r2SCAN+rVV10//rev-vdW-DF2 gives aluminum adatom on aluminum-precovered ruthenium (0001) (13.2 × 10¹⁴ preadsorbed atoms/cm²) (1.59 nm² cell) (remark: the same calculation in rev-vdW-DF2 missed its lab check on clean surfaces; the surface itself rearranges; the search may have missed a lower arrangement of the layer; the clean surface's cell may differ in width) a shift in adsorption energy vs. the clean surface (positive if weaker) of -0.18 eV.